RPBE at r2SCAN's lattice gives C on As's site next to interstitial H in zinc-blende AlAs (space group F-43m) (charge -2, C2v symmetry) a mean H–Al distance over 2 neighbors of the defect H atom in a 64-site cell with one k-point of 1.817 Å and a mean C–Al distance over 4 neighbors of the defect C atom in a 64-site cell with one k-point of 2.004 Å.